Calculated properties

Calculations on the gas-phase ligand exchange RuHCl3 + AlH3 → RuH2Cl2 + AlH2Cl with ωB97X-D3(BJ) (remark: a ground state's spin is unsure) yield a Ru-Cl distance (reacting bond in the first reactant) of 2.16 Å, a Ru-Cl Mayer bond order (reacting bond in the first reactant) of 1.07 and a Hirshfeld charge on the Ru in the first reactant of 0.44 e.